DFT results

RbNaCoMnSe3 [No. 19] was studied in HSE06, where its calculated smallest direct band-gap energy E_g,dir equals 2.85 eV and its crystal density equals 3.96 g/cm³.

Within r2SCAN, Sr5O4 [I4/m] is found to have a calculated smallest direct band-gap energy E_g,dir of 1.03 eV.

Within r2SCAN, LiSi3BO8 [No. 1] is found to have a calculated smallest direct band-gap energy E_g,dir of 6.02 eV.

Within HSE06, 6H-perovskite Ba3LaRu2O9 is found to have a calculated smallest direct band-gap energy E_g,dir of 1.78 eV.

Cs2PbO3 [No. 63] was studied in HSE06, where its calculated smallest direct band-gap energy E_g,dir equals 2.97 eV.

Si5C2F12 [No. 215] was studied in HSE06, where its calculated smallest direct band-gap energy E_g,dir equals 7.85 eV.

Within HSE06, FrK2As [No. 164] is found to have a calculated smallest direct band-gap energy E_g,dir of 0.59 eV.

Within HSE06, Gd3RuO6 [Ia-3] is found to have a calculated smallest direct band-gap energy E_g,dir of 2.08 eV.